1. reaction CN* → C* + N* on Ir(211) precovered with 3.7 CHC per nm², supercell area of 1.09 nm²: optB88-vdW//rev-vdW-DF2 (remark: the same calculation in rev-vdW-DF2 missed its lab check on clean surfaces' barriers; the barrier may be far too high, as the path may not begin at the reactant's lowest pose; the layer rearranges into a higher form than its reference, and a lower one may exist; the search may have missed a lower arrangement of the layer) activation barrier from the adsorbed reactant 2.13 eV, reverse activation barrier from the separately adsorbed products 1.42 eV, energy of the transition state less that on the clean surface, both relative to the gas 1.31 eV